{"compound": "Ba3O9Te2", "space_group": "R-3c, rhombohedral", "method": "DFT-r2SCAN", "average partial charge on barium by Bader partitioning [e]": 1.65, "average partial charge on tellurium by Bader partitioning [e]": 3.28, "average partial charge on oxygen by Bader partitioning [e]": -1.28}